Calculated properties

formula & symmetry & case & functional & formation energy per atom [eV/atom] \\
\hline
MgCd2As2 & P42/nmc & - & r2SCAN+rVV10 & -0.33 \\
La3 Mo1 S6 & Pnnm & - & r2SCAN+rVV10 & -2.07 \\
B1 Ge1 O2 & C2 & - & r2SCAN & -1.81 \\
C3 Mn4 V5 & I4/mmm & - & r2SCAN & -0.36 \\
O5 Sr3 Ta1 & P2_1 & - & r2SCAN & -3.08 \\
Co1 N4 Nb1 Sr3 & P-1 & - & r2SCAN & -0.92 \\
La2 Te5 Yb2 & P-4m2 & - & r2SCAN+rVV10 & -1.83 \\
Pb2CuSi2O7Cl & P4bm & - & HSE06 & -1.76 \\
Mn3 O4 Zn1 & I-42m & - & r2SCAN+U & -1.89 \\
Al5 Cr3 O12 & P321 & - & r2SCAN+U & -2.97 \\
Br (bromine) & Cmcm & no spin & r2SCAN+rVV10 & -0.01 \\
Ge1 Ti5 & P-1 & - & r2SCAN & -0.30 \\